Simulation summary

PBEsol run on GaAl2P2N (Imm2), (100) slab, 9.0 Å thick film finished: mean nearest-neighbour distance = 2.121 Å, distance between the top and bottom atomic planes of the slab = 7.998 Å, shortest interatomic distance d_min = 1.858 Å
LDA run on W3Mo2 (C2/m), (100) slab, 12.8 Å thick film finished: mean nearest-neighbour distance = 2.614 Å, distance between the top and bottom atomic planes of the slab = 11.16 Å, shortest interatomic distance d_min = 2.530 Å
PBEsol run on InN (F-43m), (110) surface, 10.6 Å film finished: mean nearest-neighbour distance = 2.117 Å, distance between the top and bottom atomic planes of the slab = 8.919 Å, shortest interatomic distance d_min = 2.058 Å
PBE+D3(BJ) run on In2TeSe (R3m), isolated sheet, 1L nanosheet finished: mean nearest-neighbour distance = 2.753 Å, thickness between the outermost atoms = 5.493 Å, unit-cell edge length a = 4.167 Å
PBE run on TaNi2 (I4/mmm), (110) slab, 6.7 Å thick film finished: mean nearest-neighbour distance = 2.521 Å, distance between the top and bottom atomic planes of the slab = 4.446 Å, shortest interatomic distance d_min = 2.504 Å
PBE+D3(BJ) run on TaMoAs2I2 (Cm), sheet, 2 layers finished: mean nearest-neighbour distance = 2.633 Å, thickness between the outermost atoms = 9.918 Å, average interlayer spacing = 6.376 Å
PBEsol run on MnP-type NiSi, (100) slab, 5.1 Å thick film finished: mean nearest-neighbour distance = 2.264 Å, distance between the top and bottom atomic planes of the slab = 4.191 Å, shortest interatomic distance d_min = 2.248 Å
r²SCAN run on HfSe2 (P21/c), (001) slab, 13.2 Å thick film finished: mean nearest-neighbour distance = 2.593 Å, distance between the top and bottom atomic planes of the slab = 12.40 Å, shortest interatomic distance d_min = 2.457 Å
PBE+D3(BJ) run on VSn2S6 (C2/m), isolated sheet, 1L nanosheet finished: mean nearest-neighbour distance = 2.469 Å, thickness between the outermost atoms = 3.033 Å, unit-cell edge length a = 3.518 Å, unit cell dimension b = 18.78 Å
PBE run on CoB (Pnma), (001) slab, 3.9 Å thick film finished: mean nearest-neighbour distance = 1.861 Å, distance between the top and bottom atomic planes of the slab = 2.652 Å, shortest interatomic distance d_min = 1.736 Å
r²SCAN run on MgZn4S5 (Imm2), (100) slab, 7.6 Å thick film finished: mean nearest-neighbour distance = 2.288 Å, distance between the top and bottom atomic planes of the slab = 6.101 Å, shortest interatomic distance d_min = 2.252 Å
PBE run on lithium niobite (LiNbO2), (11-20) slab, 4.4 Å thick film finished: mean nearest-neighbour distance = 1.940 Å, distance between the top and bottom atomic planes of the slab = 2.948 Å, shortest interatomic distance d_min = 1.909 Å
PBE run on akimotoite (MgSiO3) (R-3), (10-11) surface, 7.9 Å film finished: mean nearest-neighbour distance = 1.788 Å, distance between the top and bottom atomic planes of the slab = 7.509 Å, shortest interatomic distance d_min = 1.642 Å
PBEsol run on YSi2 (P6/mmm), (11-20) slab, 4.1 Å thick film finished: mean nearest-neighbour distance = 2.618 Å, distance between the top and bottom atomic planes of the slab = 2.167 Å, shortest interatomic distance d_min = 2.419 Å
PBEsol run on chalcopyrite CuGaSe2 (I-42d), (110) surface, 17.7 Å film finished: mean nearest-neighbour distance = 2.373 Å, distance between the top and bottom atomic planes of the slab = 16.48 Å, shortest interatomic distance d_min = 2.303 Å
PBE run on YCd2 (P6/mmm), (11-20) slab, 5.0 Å thick film finished: mean nearest-neighbour distance = 3.137 Å, distance between the top and bottom atomic planes of the slab = 3.013 Å, shortest interatomic distance d_min = 3.116 Å